Calculated properties

| formula | system | functional | remark | result |
|---|---|---|---|---|
| gaseous TiMeF2 | name: difluoro(methyl)titanium | PBE0-D3(BJ)//ωB97X-D3(BJ) | not checked against measurements; a ground state's spin is unsure | adiabatic electron affinity EA_ad 0.85 eV; anion vertical electron detachment energy (VEDE) 1.22 eV |
| reaction Ru(acac)3* → Ru(CH3C(O)CC(CH3)O)(acac)2* + H* on Al-terminated RuAl(100) precovered with 1.2 acac per nm² | 1.61 nm² cell, acac: acetylacetonate | harmonic transition-state theory on RPBE//rev-vdW-DF2 | the barrier may be too high, as the path starts above the reactants' lowest state; any barrier to entering the layer is left out; may be too fast, as any rise to the separated fragments isn't counted | log10 of the reactive uptake coefficient at 300 °C, excluding site blocking by the layer -29.4 |
| silicon (100) surface in the 2×1 reconstruction with one chlorine atom bonded to each dimer atom | intact adsorbed RuO4, coverage 0.85 per nm² | r2SCAN on r2SCAN+rVV10 geometries | at best metastable, as a reacted form is lower; a bond of the surface opens | vacuum-level shift upon adsorption (vs. the adsorbate-free surface) 0.13 eV |
| amorphous In-Ga-Zn oxide (In:Ga:Zn = 1:2:1) | 36 Ga atoms, defect-free, quenched sample 2 | r2SCAN | such values missed their lab check; a learned potential made the glass | mean absolute ⁷¹Ga quadrupolar coupling constant C_Q over all sites 15.5 MHz; average absolute nuclear quadrupole coupling constant (C_Q) of ⁷¹Ga for the 24 sites with 4-fold oxygen coordination 15.2 MHz; average absolute nuclear quadrupole coupling constant (C_Q) of ⁷¹Ga for the 12 sites with 5-fold oxygen coordination 16.0 MHz |
| a-InGaZnO<sub>4</sub> | O atom (bonded to 2 In and 1 Ga; 3.97 Å from the defect) at interstitial H (charge -1; as H on metal; nearest metals Zn at 1.7 Å, In at 1.9 Å, Zn at 2.7 Å, In at 2.9 Å and Ga at 3.3 Å) | LAK on r2SCAN geometries | such values missed their lab check; a learned potential made the glass; usually not the lowest form at this charge; includes a lasting rearrangement of the glass | C_Q(¹⁷O) 4.82 MHz |
| zinc-blende CdS | S-site As | DD-RSH-CAM | this method missed its lab check on levels | luminescence band width at 300 K for capture of an electron by the defect with charge 0 0.39 eV |
| reaction of SiH<sub>2</sub>(NH<sub>2</sub>)-NHSiH<sub>3</sub> (H-rich nitride or polysilazane model cluster) with liquid water to break the Si–N bond with the aid of H<sub>3</sub>PO<sub>4</sub> | 3 further explicit waters, etchant at 1 mol/L, associative path | r2SCAN-D4/SMD//B3LYP-D4 | this method missed its lab check | Gibbs energy of the third reaction intermediate (adduct) minus the summed Gibbs energies of the individual reactants at 25 °C -26.5 kJ/mol; ΔG for forming the fourth intermediate, an adduct, from the isolated reactants at 25 °C -30.7 kJ/mol; free energy of TS5 (Si-O bond breaking) at 25 °C with respect to the separated reactants -12.5 kJ/mol; Gibbs free energy at 25 °C of adduct intermediate Int5 referenced to the infinitely separated reactants -40.8 kJ/mol; ΔG<sub>PC</sub> relative to isolated reactants (T = 25 °C) -52.1 kJ/mol |
| 8-formula-unit BaTiO<sub>3</sub> perovskite supercell with 1 Si substituted for Ti | stress-free, space group Cm, pseudocubic axes a ≤ b ≤ c | PBEsol | not checked against measurements; functionals give different space groups; the cell is polar, so this may be a frozen ferroelectric's response; includes local shifts around the defects | ionic polarization calculated from formal charges 24.6 μC/cm2 |
| a 6-atom W cluster on bare wurtzite ZnO(10-10) | lowest flat-lying form | r2SCAN+rVV10 | the flat form isn't level | shortest W-W bond length in the cluster 2.30 Å; d<sub>min</sub> to surface O 1.91 Å; cluster charge by Bader (QTAIM) partitioning 1.91 e; net spin magnetization of the cluster by Hirshfeld partitioning 2.0 μ_B; binding energy of the cluster to the surface, relative to the free cluster in the same frozen geometry (positive if bound) 12.09 eV |
| GaAs | As-site O, charge 0, spin 1/2, about C3v symmetry, nucleus: As with 4 Ga at 2.44 to 2.46 Å, 2.46 Å from the atom with the most spin, mean of 3 alike | r2SCAN on HSE06 geometries | this charge is never the stable one | C<sub>Q</sub>(⁷⁵As) 18.5 MHz; Voronoi atomic spin population ρ 0.052 electrons |
| Ruddlesden-Popper Sr2ZrO4 | (001) film at -2% biaxial strain, space group Pbca, the ideal Ruddlesden-Popper cell's axes a ≤ b | PBEsol | the same calculation in r2SCAN+rVV10 missed its lab check; r2SCAN+rVV10 missed a lab check of how strain shifts anatase's soft mode | soft-mode frequency (E ∥ a) 84 1/cm; frequency of the soft mode polarized along b 84 1/cm; soft-mode frequency along the c axis 181 1/cm; soft-mode fraction of the ionic dielectric tensor component ε<sub>ion</sub>,aa 0.13; soft-mode share of the b-axis lattice permittivity 0.13; fraction of the c-axis ionic permittivity due to the soft mode 0.24 |
| gaseous ScH2(OH)⁺ | doublet, rearranged, cation of: dihydrido(hydroxo)scandium | ωB97X-D3(BJ) | - | shortest scandium–hydrogen distance 2.173 Å; Sc–O distance 1.808 Å |
| Al(CH<sub>2</sub>)(CH<sub>3</sub>)<sub>2</sub> + HCl abstraction channel of the gas-phase Cl + Al(CH<sub>3</sub>)<sub>3</sub> reaction | - | PW6B95-D3(BJ)//ωB97X-D3(BJ) | - | enthalpy change of the reaction at 298 K -19.7 kJ/mol |
| pair of neutral B and Kr atoms in vacuum | lowest electronic state found, spin-unrestricted | scalar-relativistic r2SCAN | - | ⟨S^2⟩ at 0.125 Å separation 3.75; ⟨S^2⟩ at 0.15 Å separation 3.75; ⟨S^2⟩ at 0.2 Å separation 3.76; ⟨S^2⟩ at 0.25 Å separation 3.76; ⟨S^2⟩ at 0.3 Å separation 3.76; ⟨S^2⟩ at 0.35 Å separation 3.76 |
| bare C54-TiSi2(001) | MoO2Br2 adsorbed, 1.57 nm² cell | transition-state theory on optB88-vdW//r2SCAN+rVV10 | not checked against measurements; includes a rearrangement of the surface; the slab has a lower form | Arrhenius E<sub>a</sub> for molecular desorption at 250 °C 5.40 eV; log10[k<sub>des</sub>,mol (s⁻¹)] at 150 °C -45.0; log10[k<sub>des</sub>,mol (s⁻¹)] at 250 °C -32.7; log10[k<sub>des</sub>,mol (s⁻¹)] at 350 °C -24.4; log10[k<sub>des</sub>,mol (s⁻¹)] at 450 °C -18.4 |
| the reaction MoCl3* → MoCl2* + Cl* on Si-terminated hexagonal MoSi2(10-11) | - | rev-vdW-DF2 | this method puts whole depositions too far uphill; the surface itself rearranges; a bond is so stretched that an adsorbate may be little more than its pieces | ΔE of reaction with adsorbates at infinite separation -0.58 eV |